Calculated properties

thiospinel ZnCo2S4
functional: r2SCAN meta-GGA
elastic stiffness C11: 183 GPa
elastic stiffness C12: 84.0 GPa
elastic stiffness C44: 74.1 GPa

Tl2CdBr2F2 [I4/mmm]
functional: HSE06 hybrid DFT
theoretical band gap: 3.0 eV

Mn2VTe4 [C2/m]
functional: r2SCAN meta-GGA
magnetic moment at the Mn site: 4.22 Bohr magnetons
magnetic moment at the V site: 2.42 Bohr magnetons

Sr2Cu4InGa3 [P-4m2]
functional: r2SCAN meta-GGA
average Bader volume of Sr: 18.6 Å3
average Bader volume of Cu: 18.5 Å3
average Bader volume of In: 23.2 Å3
average Bader volume of Ga: 20.4 Å3